At the TASK level, interstitial H near the interface of amorphous HfO2 on amorphous InGa3Zn2O8 (1.4 Å into the amorphous InGa3Zn2O8 from interface 1, bonded to 1 O at charge +1, bonded to 1 In + 1 Zn at charge -1) (remark: one site in one model; a metastable level in HSE06; the glass itself may hold the carrier; includes a wider rearrangement of the stack; the same calculation in HSE06 missed its lab check) shows a Fermi level above the amorphous InGa3Zn2O8 VBM at which charge states 0 and -1 have equal formation energy of 0.41 eV.

According to HISS, near-interfacial H_i defect in an a-Al2O3/a-InGa3Zn2O8 stack (site in a-InGa3Zn2O8 at 0.6 Å from interface no. 1, bound to 1 O in the +1 state and to 1 Ga plus 1 Zn in the -1 state) (remark: one site in one model; one charge is only metastable; the glass itself may hold the carrier; its depth differs with its charge; the same calculation in HSE06 missed its lab check) has a Fermi level above the amorphous InGa3Zn2O8 VBM at which charge states +1 and -1 have equal formation energy of 4.57 eV.